* CuAl (C2/m), Al-on-Cu antisite (AlCu), Cu(4i) site with d_NN = 2.49 Å (to Al), cell angle β = 125°: r²SCAN relaxation volume (240-site supercell) 5.9 Å³, distance from the defect atom to the nearest Cu atom 2.49 Å, displacement of the Al defect atom from the center of its site 0.10 Å
* α-quartz SiO2, Zn substituting for Si (ZnSi), minimum-energy configuration at every charge state: HSEsol (remark: depends on the cell's size; not checked against measurements) relaxation volume (charge 0) 24.7 Å³, slope of the formation energy with tensile biaxial strain in the (001) plane (charge 0) -135 meV/%, slope of the formation energy with tensile strain under uniaxial stress along [100] (charge 0, minimum over orientations) -115 meV/%, slope of the formation energy with tensile strain under uniaxial stress along [100] (charge 0, maximum over orientations) 4 meV/%
* wurtzite GaN, Co interstitial (Co_i), minimum-energy configuration at every charge state: DD-r2SCAN (remark: not checked against measurements) relaxation volume (charge +2, Fermi level at the valence band top) 11.2 Å³, relaxation volume (charge +2, Fermi level at the conduction band bottom) 23.2 Å³, slope of the formation energy with tensile biaxial strain in the (001) plane (charge +2, Fermi level at the valence band top) -310 meV/%, slope of the formation energy with tensile strain under uniaxial stress along [100] (charge +2, Fermi level at the valence band top) -104 meV/%
* hcp Co (P63/mmc), Pd at a substitutional site (PdCo): RPBE (remark: this method missed its lab check) relaxation volume 5.5 Å³, slope of the formation energy with tensile biaxial strain in the (001) plane -105 meV/%, slope of the formation energy with tensile strain under uniaxial stress along [100] -30 meV/%
* cubic GaAs, native As interstitial (As_i), minimum-energy configuration at every charge state: DD-r2SCAN relaxation volume (charge +1, Fermi level at the valence band top) 30.6 Å³, relaxation volume (charge +1, Fermi level at the conduction band bottom) 48.9 Å³, slope of the formation energy with tensile biaxial strain in the (001) plane (charge +1, Fermi level at the valence band top, minimum over orientations) -236 meV/%, slope of the formation energy with tensile biaxial strain in the (001) plane (charge +1, Fermi level at the valence band top, maximum over orientations) -21 meV/%, slope of the formation energy with tensile strain under uniaxial stress along [110] (charge +1, Fermi level at the valence band top, minimum over orientations) -124 meV/%, slope of the formation energy with tensile strain under uniaxial stress along [110] (charge +1, Fermi level at the valence band top, maximum over orientations) -4 meV/%
* baddeleyite-type HfO2, complex of Mg substituting for Hf and the H interstitial (Mg_Hf–H_i), minimum-energy configuration at every charge state: HSE06 (remark: the pair may not be bound; not checked against measurements) relaxation volume (charge -3, Fermi level at the valence band top) 6.3 Å³, relaxation volume (charge -3, Fermi level at the conduction band bottom) 6.1 Å³, slope of the formation energy with tensile biaxial strain in the (001) plane (charge -3, Fermi level at the valence band top) -175 meV/%, slope of the formation energy with tensile strain under uniaxial stress along [100] (charge -3, Fermi level at the valence band top) -180 meV/%
* 2H-AlN, Pt substituting for Al (PtAl), minimum-energy configuration at every charge state: DD-r2SCAN (remark: not checked against measurements) relaxation volume (charge 0) 7.7 Å³, slope of the formation energy with tensile biaxial strain in the (001) plane (charge 0) -129 meV/%, slope of the formation energy with tensile strain under uniaxial stress along [100] (charge 0) -46 meV/%
* cubic BAs, H interstitial (H_i), minimum-energy configuration at every charge state: DD-r2SCAN (remark: not checked against measurements) relaxation volume (charge +1, Fermi level at the valence band top) 8.0 Å³, relaxation volume (charge +1, Fermi level at the conduction band bottom) 6.9 Å³, slope of the formation energy with tensile biaxial strain in the (001) plane (charge +1, Fermi level at the valence band top, minimum over orientations) -114 meV/%, slope of the formation energy with tensile biaxial strain in the (001) plane (charge +1, Fermi level at the valence band top, maximum over orientations) -109 meV/%, slope of the formation energy with tensile strain under uniaxial stress along [110] (charge +1, Fermi level at the valence band top, minimum over orientations) -86 meV/%, slope of the formation energy with tensile strain under uniaxial stress along [110] (charge +1, Fermi level at the valence band top, maximum over orientations) -25 meV/%
* CuAu-I ordered In0.5Ga0.5As (P-4m2), complex of P substituting for As and an As monovacancy (PAs–VAs), ordered alloy, at the energy minimum of the migration path: r²SCAN (remark: a rival form or path lies close; not checked against measurements) relaxation volume (charge +1, Fermi level at the valence band top) -14.1 Å³, relaxation volume (charge +1, Fermi level at the conduction band bottom) 1.3 Å³
* hexagonal La2O3 (P-3m1), F on O's site, in its lowest form at each charge: r²SCAN (remark: not checked against measurements) relaxation volume (charge +1, Fermi level at the valence band top) 2.5 Å³, relaxation volume (charge +1, Fermi level at the conduction band bottom) 2.8 Å³, slope of the formation energy with tensile biaxial strain in the (001) plane (charge +1, Fermi level at the valence band top) -14 meV/%, slope of the formation energy with tensile strain under uniaxial stress along [100] (charge +1, Fermi level at the valence band top) -3 meV/%
* β-Ga2O3 (C2/m), interstitial N, in its lowest form at each charge: r²SCAN (remark: not checked against measurements) relaxation volume (charge 0) 10.6 Å³
* diamond (C), Ga interstitial (Ga_i), lowest-energy structure on the migration pathway: HSE06 (remark: a rival form or path lies close; the same calculation in r2SCAN missed its lab check) relaxation volume (charge +1, Fermi level at the valence band top) 19.9 Å³, relaxation volume (charge +1, Fermi level at the conduction band bottom) 20.8 Å³